formula; system; method; remark; free-surface segregation energy, ΔE_seg^FS, relative to substitutional solute in bulk Mo, with the solute where cleavage leaves it (negative = segregation favored) [eV]
Nb-doped Σ11 (113)[1-10] symmetric tilt grain boundary in bcc Mo; 0.99 nm² per solute atom; r2SCAN meta-GGA; not checked against measurements; -0.09